HISS gives MgSnGe2O6(0 0 1) surface [C2/c] (film thickness 5.4 Å) a CBM depth below vacuum of 2.2 eV.
r²SCAN gives ZrCu6Ga6 [Immm] an a of 5.129 Å, a b-axis length of 8.288 Å and a lattice parameter c of 8.502 Å.
rev-vdW-DF2 predicts that a Sn atom occupying an Al lattice site (Sn_Al) in HfRuCoAl [F-43m] (substituted fraction x = 1/8) has an average DOS within approximately ±0.4 eV of the Fermi level of 0.388 states/eV per atom.
optPBE-vdW gives Zr2TaRh [P4/mmm] an average DOS within approximately ±0.4 eV of the Fermi level of 0.925 states/eV per atom.
LDA gives a Ta atom occupying a Ti lattice site (Ta_Ti) in TiNi2ZnAl4 [I4/mmm] (substituted fraction x = 1/4) an average DOS within approximately ±0.4 eV of the Fermi level of 0.391 states/eV per atom.
N12-SX predicts that RbLiZnO2 [C2/m] has a calculated largest eigenvalue gap in the neighborhood of the Fermi level of 3.874 eV and a calculated energy separation between the highest filled and lowest empty states of 3.874 eV.
PBEsol gives Ca6AgGa5(1 0 0) surface [Cmmm] (film thickness 7.7 Å) (remark: doubtful: the cells may differ in a second way, such as a distortion that only some of them made, so their differences needn't come from the stated change) a surface energy σ of 0.8 J/m2.
r²SCAN gives W6Si3CN2 [P2] a cell volume per atom of 13 Å³/atom.
LAK predicts that Sr3PbSb2O [I4mm] (remark: doubtful: it includes the strain energy of another functional's geometry) has an energy relative to the composition-weighted average of Sr4Sb2O and Pb4Sb2O in their I4mm forms of -73.20 meV/atom.
r²SCAN gives Sr2AlGeP(0 1 0) surface [P21/m] (film thickness 8.5 Å) a calculated lowest direct band-gap energy E_dir of 0.454 eV.
PBEsol+DMFT gives MoCo4Pt [F-43m] a largest persistent d-electron local moment in the paramagnet of 0.483 Bohr magnetons and a largest instantaneous d-shell magnetic moment of 1.797 Bohr magnetons.
PBEsol predicts that CsPdBr3(0 1 0) surface [C2/m] (film thickness 21.4 Å) has a surface energy σ of 0.0 J/m2.
BLYP gives ordered Hf0.5Zr0.5NbSn(1 0 0) surface [I4mm] (film thickness 4.0 Å) (remark: doubtful: it includes the strain energy of another functional's geometry) a surface energy σ of 1.4 J/m2.
HSE06 predicts that LaAuAs [P63/mmc] has an average DOS within approximately ±0.2 eV of the Fermi level of 0.649 states/eV per atom.
HSE12s predicts that Pt2Pd3 [I4/mmm] has an average DOS within approximately ±0.4 eV of the Fermi level of 1.173 states/eV per atom.
LDA predicts that an ultrathin sheet of TaMoS2Te2 [Pm] (3 monolayers) (remark: doubtful) has a work function φ of 5.1 eV.